DFT results

Q: What does RPA+rSE@PBEsol//r²SCAN+rVV10 give for TiCl4 adsorbed on 4H-SiC(0001), with one OH on each top Si atom (coverage 1.02 per nm², intact) (remark: not checked against measurements; an idealized termination)?
A: The adsorbate binding energy Eb (more negative = stronger binding) is -0.37 eV.